Computed values

We ran DFT-PBEsol on MnFe5 (P2/m) (+1% biaxial strain in the (010) plane) and found that its longest distance from Mn to its first shell of neighbours is 2.428 Å and its strain normal to the (010) plane is -0.724 %.
When Mn$_2$NiZnAl$_4$ (Pmmm, orthorhombic) (-4.5% (001) biaxial strain) is calculated with DFT-PBE, the longest distance from Mn to its first shell of neighbours is 2.682 Å and the strain normal to the (001) plane is 7.629 %.